compound; symmetry; system; theory; remark; result
the gas-phase reaction GeH3Br → GeH3 + Br; -; -; ωB97M-V//PBE0-D3(BJ); -; "bond-breaking enthalpy at 298 K 331.9 kJ mol⁻¹; ΔG_rxn at 298 K and 1 bar 293 kJ mol⁻¹; ΔG_rxn at 500 K and 1 bar 267 kJ mol⁻¹; ΔG_rxn at 700 K and 1 bar 241 kJ mol⁻¹"
cubic molybdenum; Im-3m; freestanding 1.1 nm (100) film, slab of 7 atomic layers, ordered H adlayer (10.1 atoms/nm²) on the top surface; PBEsol on rescaled r2SCAN geometries; this method missed its lab check on elements' work functions; electron work function W, mean of the top and bottom sides 4.41 eV
atomic O adsorbed on bare anatase TiO2(001); -; 0.78/nm² coverage; r2SCAN+rVV10 in VASP; "not checked against measurements; the real surface's reconstruction is left out; a bond of the surface opens"; "adsorbate binding energy Eb (more negative = stronger binding) -2.95 eV; adsorption energy with respect to 1/2 O2(g) -0.14 eV"
amorphous In-Ga-Zn oxide (In:Ga:Zn = 4:1:1); -; 102 O atoms, defect-free, quenched sample 2; DFT (r2SCAN); "not checked against measurements; a learned potential made the glass"; "initial-state O 1s core-electron binding energy (CEBE) relative to the mean of all O atoms, averaged across the 15 with bonds to 3 In and 1 Zn 0.07 eV; mean initial-state O 1s BE shift of the 21 atoms with 4 In nearest neighbors (vs. the overall O mean) 0.07 eV; initial-state O 1s core-electron binding energy (CEBE) relative to the mean of all O atoms, averaged across the 5 with bonds to 1 In and 2 Ga 0.13 eV; average O 1s binding energy of the 4 atoms bound to 1 In, 1 Ga and 1 Zn relative to that of all O atoms (initial-state approximation) 0.00 eV"